Computed values

GdYbS3 (space group Cmcm)
functional: hybrid DFT (HSE06)
calculated min. direct gap: 1.70 eV

LaMgIn6 (space group P4/mmm)
functional: DFT (r2SCAN)
⟨q$_{Bader}$⟩(La): 1.25 e
⟨q$_{Bader}$⟩(Mg): 1.45 e
⟨q$_{Bader}$⟩(In): -0.45 e

AgAlSn (space group P$\bar{1}$)
functional: DFT (r2SCAN)
E$_{f}$: 0.10 eV atom⁻¹

KVO(PO4) (space group P212121)
functional: r2SCAN+U shifted to the HSE06 gap
direct absorption edge (α = 1 μm⁻¹): 4.52 eV
calculated onset–gap separation (E$_{onset}$ − E$_{gap}$): 0.05 eV
direct absorption edge (α = 10 μm⁻¹): 6.45 eV
α$_{dir}$(589 nm): 0.00 per μm
ideal PCE at 0.5 μm absorber thickness (direct transitions only): 0.0 %

Ca$_{4}$NF$_{5}$ (space group Immm)
functional: DFT (r2SCAN)
rate of change of the band gap with pressure: 38.7 meV/GPa
calculated slope of E$_{g}$ versus the natural logarithm of volume: -2.79 eV
calculated dE_g^dir/d ln V: -2.79 eV
bulk modulus (K): 72.2 GPa

Ba4MnTa3O12 (space group Im-3m)
functional: r2SCAN+U
Mn atomic magnetic moment μ(Mn): 4.20 Bohr magnetons
Ta atomic magnetic moment μ(Ta): -0.10 Bohr magnetons

V2MoS6 (space group C2/m)
functional: r2SCAN+rVV10
elastic modulus c$_{44}$: 46.1 GPa
elastic modulus c$_{55}$: 33.9 GPa
elastic modulus c$_{66}$: 32.9 GPa
elastic modulus c$_{15}$: 13.4 GPa
elastic modulus c$_{25}$: 2.5 GPa
elastic modulus c$_{35}$: 26.1 GPa

Sc$_{8}$Ni$_{2}$In (space group C2/m)
functional: DFT (r2SCAN)
n(In 5p) per atom summed over filled states: 2.8
occupied In 5p band centre relative to E$_{F}$: -2.06 eV

FeNi$_{12}$Ga$_{3}$ (space group P4/mmm)
functional: DFT (r2SCAN)
d ln M/d ln V: 0.74
bulk modulus (K): 204 GPa

Ag$_{2}$PdO$_{2}$ (space group C2/m)
functional: r2SCAN + spin-orbit coupling
bandgap (r2SCAN, SOC included): 0.75 eV

CsRbAuI (space group R3m)
functional: r2SCAN+rVV10
ab-plane hole mass: 3.6 m₀
hole mass parallel to the c-axis: 19 m₀

TiMnPtAl (space group F$\bar{4}$3m)
functional: r2SCAN + spin-orbit coupling
VB split-off energy: 0.077 eV
valence-band spin splitting: 20 meV
SOC-induced conduction-band spin splitting: 0.00 meV
linear spin-splitting coefficient of the conduction band: 0.09 eV Å

NaCaF$_{4}$ (space group C2/m)
functional: DFT (r2SCAN)
energy above the convex hull: 45 meV/atom
E$_{coh}$ per atom: 4.18 eV atom⁻¹
D$_{calc}$: 2.96 g/cc

Ti$_{5}$Co$_{6}$Cu (space group Immm)
functional: DFT (r2SCAN)
net magnetization: 0.24 T
spin polarization at the Fermi level: 80 %

Cs3B6H12S4Br (space group P63mc)
functional: DFT (r2SCAN)
n(Br 4p) per atom summed over filled states: 5.8
centre of gravity of the occupied Br 4p states with respect to the top of the valence band: -0.43 eV

Cs$_{3}$Ca$_{2}$PuCl$_{9}$ (space group P$\bar{3}$m1)
functional: r2SCAN+U
calcium electric field gradient (V$_{zz}$): 0.039 ×10²¹ V/m²
EFG asymmetry parameter η at the Ca site: 0.00
magnitude of e²qQ/h at the Ca site: 0.038 MHz
highest Ca NQR frequency: 0.008 MHz